Calculations on nitrogen ingress at the Al/Sc-terminated (111) face of Al₃Sc (starting at the energetically preferred surface site and ending at the preferred site in the first 2.15 Å below the surface, 1.1 N atoms/nm²) with rev-vdW-DF2 + harmonic transition-state theory (remark: not checked against measurements) yield a rate constant at 200 °C expressed as log₁₀(k/s⁻¹) of 9.5, a rate constant at 300 °C expressed as log₁₀(k/s⁻¹) of 10.1 and a rate constant at 400 °C expressed as log₁₀(k/s⁻¹) of 10.6.